Calculated properties

When Zr2Fe in I4/mcm is calculated with DFT (r2SCAN), the enthalpy of formation is 0.03 eV/atom.